Boltzmann equation in PET-MAD, on a structure that the potential relaxed and DFT didn't, with Al's mass set to 69.7 gives ZnAlON (R3m) (temperature: 300, grain: 20, mass of: Al, mass: 69.7) a κph,avg (grain size 20 nm, T = 300 K, MLIP-BTE, mass of one species changed) of 12.52 W/mK.
Boltzmann equation in PET-MAD, on a structure that the potential relaxed and DFT didn't, with Al's mass set to 39.5 predicts that AlPON2 (#12) (temperature: 300, grain: 20, mass of: Al, mass: 39.5) has a κph,avg (grain size 20 nm, T = 300 K, MLIP-BTE, mass of one species changed) of 12.77 W/mK.